the first transition state in the aqueous cleavage of the Si-N bond of Si(NH2)-NH at a corner of the cage Si4(NH)6, whose other corners bear H (a cluster model of silicon nitride) by acid hydrolysis with H3O⁺ (3 further explicit waters, etchant at 1 mol/L, associative path; at this point: Si-O forms) was studied in B3LYP-D4/C-PCM, where its Si-N distance (bond to the leaving group) equals 1.919 Å, its magnitude of the imaginary frequency equals 86 cm-1, its Si-O distance (forming bond) equals 2.550 Å and its angle between the forming bond and the bond to the leaving group equals 177 degrees.
the first transition state in the aqueous cleavage of the Si-N bond of Si(NH2)3-NH2 (a cluster model of silicon nitride) by water (helped by F⁻) (3 further explicit waters, etchant at 1 mol/L, associative path; at this point: Si-O forms) was studied in B3LYP-D4/C-PCM, where its Si-N distance (bond to the leaving group) equals 1.841 Å, its magnitude of the imaginary frequency equals 115 cm-1, its Si-O distance (forming bond) equals 2.698 Å and its angle between the forming bond and the bond to the leaving group equals 73 degrees.
Within ωB97X-D3(BJ), the gas-phase reaction Al(CH3CH(CH3)O)(CH3)2 + cyclo[NHSiH2NHSiH2] → Al(NHSiH2NHSiH2OCH(CH3)2)(CH3)2 (second reactant: a molecular model of a silazane ring of two Si; surface modeled: silicon nitride) (remark: a structure keeps a stray imaginary mode) is found to have a Si-N distance (reacting bond in the second reactant) of 1.73 Å, a Si-N Mayer bond order (reacting bond in the second reactant) of 1.05 and a Hirshfeld charge on the Si at the reaction site in the second reactant of 0.42 e.
the fourth transition state in the aqueous cleavage of the Si-N bond of Si(NH2)2(OH)-NHSiH3 (a cluster model of silicon nitride) by water (helped by acetic acid) (3 further explicit waters, etchant at 1 mol/L, associative path; at this point: Si-O forms) was studied in B3LYP-D4/C-PCM, where its Si-N distance (bond to the leaving group) equals 1.742 Å, its magnitude of the imaginary frequency equals 100 cm-1, its Si-O distance (forming bond) equals 2.402 Å and its angle between the forming bond and the bond to the leaving group equals 178 degrees.
Within B3LYP-D4/C-PCM, the fourth transition state in the aqueous cleavage of the Si-N bond of Si(NH2)2F-NHSiH3 (a cluster model of silicon nitride) by water (helped by F⁻) (3 further explicit waters, etchant at 1 mol/L, associative path; at this point: Si-N breaks) is found to have a Si-N distance (bond to the leaving group) of 2.445 Å and a magnitude of the imaginary frequency of 179 cm-1.
Within ωB97X-D3(BJ), gaseous Si(NH2)(NMe2)2 (name: amidobis(dimethylamido)silicon) is found to have a Si-N distance (center to ligand) of 1.734 Å, a smallest N-Si-N angle of 108 degrees and a largest N-Si-N angle of 109 degrees.
the reactant complex of the gas-phase reaction Si(CH3)3(NHSi(CH3)3) + Si(NH2)4 → Si(CH3)3(NHSi(NH2)3) + Si(CH3)3(NH2) (singlet; second reactant: a molecular model of an amino group; surface modeled: silicon nitride) was studied in ωB97X-D3(BJ), where its Si-N distance (bond that the reaction breaks) equals 1.73 Å, its Si-N Mayer bond order (bond that the reaction breaks) equals 1.05, its H-N distance (bond that the reaction breaks) equals 1.01 Å, its H-N Mayer bond order (bond that the reaction breaks) equals 0.92, its Si-N distance (bond that the reaction forms) equals 3.85 Å and its Si-N Mayer bond order (bond that the reaction forms) equals 0.00.
the fourth intermediate in the aqueous cleavage of the Si-N bond of Si(OSiH3)2(NH2)-NHSiH3 (a cluster model of silicon oxynitride) by water (helped by H3PO4) (3 further explicit waters, etchant at 1 mol/L, associative path; at this point: adduct) was studied in B3LYP-D4/C-PCM, where its Si-N distance (bond to the leaving group) equals 1.971 Å.
Within B3LYP-D4/C-PCM, the third transition state in the aqueous cleavage of the Si-N bond of Si(NHSiH3)2(NH2)-NH2 (a cluster model of silicon nitride) by acid hydrolysis with H3O⁺ (3 further explicit waters, etchant at 1 mol/L, associative path; at this point: 2 H transfers) is found to have a Si-N distance (bond to the leaving group) of 1.770 Å and a magnitude of the imaginary frequency of 98 cm-1.
the second intermediate in the aqueous cleavage of the Si-N bond of SiF3-NHSiH3 (a cluster model of silicon nitride) by acid hydrolysis with H3O⁺ (3 further explicit waters, etchant at 1 mol/L, associative path; at this point: adduct) was studied in B3LYP-D4/C-PCM (remark: a structure keeps a stray imaginary mode), where its Si-N distance (bond to the leaving group) equals 1.945 Å, its Si-O distance (new bond) equals 1.668 Å and its angle between the new bond and the bond to the leaving group equals 87 degrees.
the fifth transition state in the aqueous cleavage of the Si-N bond of Si(NHSiH3)3-NH2 (a cluster model of silicon nitride) by HF with H3PO4 (3 further explicit waters, etchant at 1 mol/L, its parts already together, associative path; at this point: H transfer) was studied in B3LYP-D4/C-PCM, where its Si-N distance (bond to the leaving group) equals 1.986 Å and its magnitude of the imaginary frequency equals 707 cm-1.
Within B3LYP-D4/C-PCM, the seventh intermediate in the aqueous cleavage of the Si-N bond of Si(NH2)2(OH)-N(SiH3)2 (a cluster model of silicon nitride) by water (helped by H3PO4) (3 further explicit waters, etchant at 1 mol/L, associative path; at this point: adduct) is found to have a Si-N distance (bond to the leaving group) of 1.894 Å.
the second transition state in the aqueous cleavage of the Si-N bond of Si(NH2)-NH at a corner of the cage Si4(NH)6, whose other corners bear H (a cluster model of silicon nitride) by acid hydrolysis with H3O⁺ (3 further explicit waters, etchant at 1 mol/L, associative path; at this point: Si-N breaks) was studied in B3LYP-D4/C-PCM, where its Si-N distance (bond to the leaving group) equals 2.348 Å and its magnitude of the imaginary frequency equals 131 cm-1.
the second transition state in the aqueous cleavage of the Si-N bond of Si(OH)F2-NHSiH3 (a cluster model of silicon nitride) by F⁻ (3 further explicit waters, etchant at 1 mol/L, associative path; at this point: 2 H transfers) was studied in B3LYP-D4/C-PCM, where its Si-N distance (bond to the leaving group) equals 1.811 Å and its magnitude of the imaginary frequency equals 1011 cm-1.
the first intermediate in the aqueous cleavage of the Si-N bond of Si(NHSiH3)(OH)2-NHSiH3 (a cluster model of silicon nitride) by F⁻ (3 further explicit waters, etchant at 1 mol/L, associative path; at this point: adduct) was studied in B3LYP-D4/C-PCM, where its Si-N distance (bond to the leaving group) equals 1.744 Å, its Si-F distance (new bond) equals 1.767 Å and its angle between the new bond and the bond to the leaving group equals 88 degrees.
Within B3LYP-D4/C-PCM, the first intermediate in the aqueous cleavage of the Si-N bond of SiH(NH2)2-NHSiH3 (a cluster model of hydrogen-rich nitride or polysilazane) by water (helped by H3PO4) (3 further explicit waters, etchant at 1 mol/L, associative path; at this point: adduct) is found to have a Si-N distance (bond to the leaving group) of 1.731 Å, a Si-O distance (new bond) of 1.814 Å and an angle between the new bond and the bond to the leaving group of 90 degrees.
Within B3LYP-D4/C-PCM, the first intermediate in the aqueous cleavage of the Si-N bond of SiH2(NH2)-NHSiH3 (a cluster model of hydrogen-rich nitride or polysilazane) by water (3 further explicit waters, in pure water, associative path; at this point: adduct) is found to have a Si-N distance (bond to the leaving group) of 1.755 Å, a Si-O distance (new bond) of 1.759 Å and an angle between the new bond and the bond to the leaving group of 95 degrees.
Within B3LYP-D4/C-PCM, the second intermediate in the aqueous cleavage of the Si-N bond of Si(OSi(OH)3)(OH)2-NHSiH3 (a cluster model of nitride with silica on it) by OH⁻ (3 further explicit waters, etchant at 1 mol/L, associative path; at this point: adduct) is found to have a Si-N distance (bond to the leaving group) of 2.112 Å.
the fifth intermediate in the aqueous cleavage of the Si-N bond of Si(NHSiH3)2(NH2)-NH2 (a cluster model of silicon nitride) by water (helped by H3PO4) (3 further explicit waters, etchant at 1 mol/L, associative path; at this point: adduct) was studied in B3LYP-D4/C-PCM, where its Si-N distance (bond to the leaving group) equals 1.964 Å, its Si-O distance (new bond) equals 1.661 Å and its angle between the new bond and the bond to the leaving group equals 91 degrees.
Within B3LYP-D4/C-PCM, the third transition state in the aqueous cleavage of the Si-N bond of Si(NHSiH3)2F-NHSiH3 (a cluster model of silicon nitride) by HF (3 further explicit waters, etchant at 1 mol/L, associative path; at this point: Si-N breaks) is found to have a Si-N distance (bond to the leaving group) of 3.044 Å and a magnitude of the imaginary frequency of 32 cm-1.
the second transition state in the aqueous cleavage of the Si-N bond of Si(NH2)3-NHBH2 (a cluster model of SiBN) by HF (3 further explicit waters, etchant at 1 mol/L, associative path; at this point: Si-O forms and 2 H transfers) was studied in B3LYP-D4/C-PCM, where its Si-N distance (bond to the leaving group) equals 1.826 Å, its magnitude of the imaginary frequency equals 1044 cm-1, its Si-O distance (forming bond) equals 2.035 Å and its angle between the forming bond and the bond to the leaving group equals 170 degrees.
the third transition structure along the Si–N scission pathway for the aqueous reaction of H2PO4⁻ with silicon nitride modeled as a Si(NH2)2(OH)-NHSiH3 cluster (3 further explicit waters, etchant at 1 mol/L, associative path; at this point: Si-N breaks) was studied in B3LYP-D4/C-PCM (remark: the vibrations don't confirm a saddle), where its Si-N distance (bond to the leaving group) equals 2.878 Å and its magnitude of the imaginary frequency equals 24 cm-1.
Within B3LYP-D4/C-PCM, Si(NH2)3-N(CH3)SiH3 (solvent: water) (starting species, no attack yet on the dash-marked bond) is found to have a Si-N distance (bond to the leaving group) of 1.738 Å.
the fifth transition state in the aqueous cleavage of the Si-N bond of Si(NH2)2F-NHSiH3 (a cluster model of silicon nitride) by water (6 further explicit waters, in pure water, associative path; at this point: H transfer) was studied in B3LYP-D4/C-PCM, where its Si-N distance (bond to the leaving group) equals 1.982 Å and its magnitude of the imaginary frequency equals 409 cm-1.